Simulation summary

Formula & Space group & System & Theory & Result \\
\hline
hexagonal Zr3Ti2Pt3 & P6_3/mcm & neutral titanium self-interstitial, cell size N_atoms = 32 & GGA-PBEsol & density of states within about 0.4 eV of the Fermi level 1.062 states/eV per atom \\
tetragonal Ca2TaPt3Si4 & P-4m2 & neutral missing silicon atom (site 1 of 3), cell size N_atoms = 40 & GGA-PBEsol & density of states within about 0.4 eV of the Fermi level 0.431 states/eV per atom \\
monoclinic BaCaCoN2 & C2/m & sulfur at the nitrogen position (5-fold site), 25% S doping & GGA-PBEsol & density of states within about 0.4 eV of the Fermi level 0.523 states/eV per atom; spin polarisation near the Fermi level -27.74 %; net spin moment of the cell 1.54 μB; largest spin moment on one atom 0.658 μB \\
orthorhombic Ba2Pt5Au5 & Pmmm & mercury at the gold position (next to 2 Au and 4 Pt), 10% Hg doping & r2SCAN+SOC & density of states within about 0.4 eV of the Fermi level 0.428 states/eV per atom \\
tetragonal LaZn2Al2 & I4/mmm & neutral zinc-on-lanthanum antisite defect, cell size N_atoms = 25 & GGA-PBEsol & density of states within about 0.4 eV of the Fermi level 0.352 states/eV per atom \\
tetragonal MnNi6Ga & P4/mmm & iron at the manganese position, on 1 of 4 sublattice sites & GGA-PBEsol & density of states within about 0.4 eV of the Fermi level 0.974 states/eV per atom; spin polarisation near the Fermi level -4.62 %; net spin moment of the cell 20.36 μB; largest spin moment on one atom 3.017 μB \\
Ba2GaSn6 & Fm-3m & Ge substituting for Ga, 1 in 4 & HSE06 hybrid DFT & density of states within about 0.4 eV of the Fermi level 0.427 states/eV per atom \\
monoclinic VCr4Mo2 & C2/m & - & BEEF-vdW & density of states within about 0.4 eV of the Fermi level 0.694 states/eV per atom; energy of mixing from VMo6 and VCr6 in the R-3m structure 47.80 meV/atom \\
MgIrGe & P-62m & Al substituting for Ge (next to 3 Ir and 6 Mg), 1 in 9 & HSE06 hybrid DFT & density of states within about 0.4 eV of the Fermi level 0.241 states/eV per atom \\
tetragonal ScPt5P & P4/mmm & - & DFT-LDA & density of states within about 0.4 eV of the Fermi level 0.237 states/eV per atom \\
tetragonal MgMn2Pd5 & I4/mmm & neutral missing magnesium atom, cell size N_atoms = 32 & r2SCAN meta-GGA & density of states within about 0.4 eV of the Fermi level 0.363 states/eV per atom; net spin moment of the cell 0.000 μB; largest spin moment on one atom 4.208 μB \\
cubic Ni6In2N & Fm-3m & germanium at the indium position, on 1 of 8 sublattice sites & HSE06 hybrid DFT & density of states within about 0.4 eV of the Fermi level 0.325 states/eV per atom \\